Computed values

monoclinic ordered Cd0.25Hg0.75O (Pm) (biaxially strained by -2% in the (010) plane) was studied in optB86b-vdW, where its volume equals 15.4 Å³ per atom.
Within DFT (PBEsol), ZnGa2SiAs4 (I-42m) (-1% biaxial strain in the (100) plane) is found to have a theoretical band gap of 0.82 eV.
tetragonal CaAg2Ge2 (I4/mmm) (uniaxial [110] strain of -2%) was studied in PET-MAD-S 1.6 (machine-learned potential), where its energy relative to the unstrained cell equals 1.678 meV/atom and its uniaxial stress, positive in tension equals -1.357 GPa.
Within DFT (r2SCAN), rhombohedral Cu4Ni2Sn3Sb3 (R32) (biaxially strained by +2% in the (11-20) plane) is found to have a theoretical band gap of 0.00 eV.
Within DFT (PBEsol), Mg5SSe4 (I4/mmm) is found to have a theoretical smallest direct gap of 2.076 eV.
tetragonal PdIn2 (I4/mcm) was studied in DFT (PBEsol), where its volume equals 20.0 Å³ per atom.
Cd3BeSe4 (R3m) was studied in hybrid DFT (HSE06), where its volume equals 25.9 Å³ per atom.
monoclinic TiNi2Pt2 (C2/m) was studied in EAM (force field), where its bulk modulus equals 196 GPa.
cubic Co7Al (Fm-3m) was studied in DFT (PBEsol), where its lowest optical phonon at the zone centre (negative if imaginary) equals 97.86 cm⁻¹.
orthorhombic TiMoGe2Si2 (F222) was studied in PET-MAD-S 1.6 (machine-learned potential), where its volume equals 14.3 Å³ per atom.
Within DFT (LDA), tetragonal Cs4OBrI (I4mm) (remark: doubtful: it includes the strain energy of another functional's geometry) is found to have a formation energy of -1.61 eV per atom.
orthorhombic Sr4SnAs (Cmcm) was studied in PET-OMAD-S (machine-learned potential), where its shear modulus (Hill average) equals 19.61 GPa, its Young's modulus (Hill average) equals 47.46 GPa, its Poisson's ratio (Hill average) equals 0.210, its longitudinal speed of sound in a polycrystal equals 3.494 km/s, its transverse speed of sound in a polycrystal equals 2.117 km/s and its elastic Debye temperature equals 214.2 K.